First-principles data

We ran r2SCAN+rVV10 on an YCdScTe4(101) slab (Imma, orthorhombic) and found that its surface energy is 0.60 J m-2. We ran DFT (r2SCAN) on the (11-26) surface of BaCa6O(PO4)4 (R-3m) and found that its surface energy is 0.93 J m-2.